Simulation summary

formula, symmetry, case, method, result
B₄NiV₄, #12, "(112̄)-oriented surface, NSP calculation", r2SCAN meta-GGA, work function Φ 4.9 eV
CuO₅Zn₄, #82, temperature: 300, "Boltzmann equation in PET-MAD, on a structure that the potential relaxed and DFT didn't", "mean LTC at 300 K (phonon Boltzmann equation, machine-learned force field) 7.17 W/(m·K); lattice contribution to the thermal conductivity at 300 K, maximum over all directions (Boltzmann transport, machine-learnt potential) 7.32 W/(m·K); smallest eigenvalue of κ_lat (ML potential, phonon BTE, T = 300 K) 6.87 W/(m·K); anisotropy factor κ_lat(max)/κ_lat(min) at T = 300 K from the BTE with MLIP force constants 1.07; MLIP-BTE average κ_lat at 300 K with no isotope scattering 7.29 W/(m·K); average phonon linewidth as a percentage of frequency at 300 K from a BTE calculation with a machine learning potential (MLP) 2.00 %"
K₂O₁₁Ta₄, #167, NSP calculation, r2SCAN meta-GGA, cell volume per atom 12 A^3/atom
Ga₄O₈Si, #12, -, r2SCAN meta-GGA, density ρ 5.32 g/cm3; formation energy with respect to competing phases 65 meV/atom; energy of cohesion 5.22 eV/atom